Si, C(Si)-V(Si), charge -1, spin 1/2, about Cs symmetry, nucleus: Si with 3 Si at 2.37 to 2.49 Å, 3.66 Å from the atom with the most spin, mean of 2 alike | DD-PBE0 on HSE06 geometries | net spin on the atom (in its Voronoi cell): 0.027 electrons
monoclinic HfO2 (P21/c), C on O's site, charge +1, spin 1/2, on the O site with 3 Hf at a mean 2.08 Å, about C1 symmetry, nucleus: Hf with 7 O at 2.04 to 2.24 Å, 3.14 Å from the atom with the most spin | PBEsol on HSE06 geometries | net spin on the atom (in its Voronoi cell): 0.012 electrons
3C-SiC (#216), V(C)-V(Si), 3C polytype, charge -1, spin 1/2, about Cs symmetry, nucleus: Si with 4 C at 1.88 to 1.89 Å, 4.63 Å from the atom with the most spin, mean of 2 alike | PBEsol on HSE06 geometries | net spin on the atom (in its Voronoi cell): 0.005 electrons
β-Si3N4 (#176), Pt(i) center, charge -1, spin 1/2, about C3h symmetry, nucleus: Pt with 9 N at 2.55 to 2.93 Å and 3 Si at 2.58 Å, part of the defect and with the most spin | DFT-HSE06 (remark: this charge is never the stable one) | net spin on the atom (in its Voronoi cell): 0.370 electrons | net s spin on the atom (in its PAW sphere): 0.223 electrons | net d spin on the atom (in its PAW sphere): -0.040 electrons